AuCs3C4N4 (R3c) by DFT (r2SCAN) => average electron effective mass 2.02 mₑ
PbGeSi2O8 (Immm) by DFT (r2SCAN) => average electron effective mass 0.28 mₑ
ordered Ba0.5Sr0.5CuSF (P4mm) by BEEF-vdW => average electron effective mass 0.36 mₑ
Na2YBiTeSe3 (Pm) by mTASK => average electron effective mass 0.34 mₑ
InAsS4 (I-4) by mBJ => average electron effective mass 1.11 mₑ
ordered Mg0.4Cd0.2Zn0.4S (R3m) by hybrid DFT (HSE06) => average electron effective mass 0.22 mₑ
ZnBeSi2As4 (I-4) by N12 (remark: doubtful) => average electron effective mass 0.48 mₑ
Zn2Ba2O2SeTe (P3m1) by r2SCAN+D3(BJ) => average electron effective mass 0.24 mₑ
Zn6S5Te (Cm) by DFT (r2SCAN) => average electron effective mass 0.18 mₑ
CaMg2AsBi (P3m1) by TASK => average electron effective mass 0.43 mₑ
Ge2BiGaTe5 (Cm) by DFT (r2SCAN) => average electron effective mass 0.24 mₑ
In2MgGeN4 (I-42m) by HISS => average electron effective mass 0.21 mₑ
CdKSbI5Br (P1) by HISS => average electron effective mass 0.88 mₑ
ordered K0.5Rb1.5TlI3 (C2) by SOGGA (remark: doubtful) => average electron effective mass 0.41 mₑ
Al2B3P4As (R3m) by hybrid DFT (HSE06) => average electron effective mass 0.37 mₑ
VAg3Se4 (P-43m) by DFT (r2SCAN) (remark: doubtful) => average electron effective mass 3.71 mₑ